First-principles data

Mg4Si4Sr3 [Immm, No. 71], Ni in an interstitial position by DFT-r2SCAN -> E_b of one added Ni atom -0.74 eV, partial atomic volume of a single added Ni atom 17.3 Å^3, difference in total cell magnetic moment (with minus without one interstitial Ni atom) 0.00 Bohr magnetons
PtSi64 [R-3m, No. 166], Ni in an interstitial position by DFT-r2SCAN -> E_b of one added Ni atom -0.27 eV, partial atomic volume of a single added Ni atom 5.0 Å^3, difference in total cell magnetic moment (with minus without one interstitial Ni atom) 0.00 Bohr magnetons
MgMo2O7 [P21/c], interstitial Ni by DFT-r2SCAN -> E_b of one added Ni atom -1.69 eV, partial atomic volume of a single added Ni atom -1.8 Å^3, difference in total cell magnetic moment (with minus without one interstitial Ni atom) 0.00 Bohr magnetons
OSc [Pmmn, No. 59], Ni in an interstitial position by DFT-r2SCAN -> E_b of one added Ni atom -1.16 eV, partial atomic volume of a single added Ni atom 12.9 Å^3, difference in total cell magnetic moment (with minus without one interstitial Ni atom) 1.74 Bohr magnetons
BaLa8CoSi6O26 [P3], interstitial Ni by r²SCAN+U (remark: with the framework broken) -> E_b of one added Ni atom -2.60 eV
delafossite CuO2Y [R-3m, No. 166], Ni in an interstitial position by DFT-r2SCAN (remark: with one Cu atom pushed out of its site, with the framework broken) -> E_b of one added Ni atom -2.28 eV
BiIn3Te4 [I4/mmm, No. 139], Ni in an interstitial position by r²SCAN+rVV10 (remark: sensitive to the k-mesh) -> E_b of one added Ni atom -0.63 eV
AlO6Ta2 [P4_2/mnm, No. 136], Ni in an interstitial position by DFT-r2SCAN -> E_b of one added Ni atom -3.40 eV, partial atomic volume of a single added Ni atom 7.8 Å^3, difference in total cell magnetic moment (with minus without one interstitial Ni atom) 4 Bohr magnetons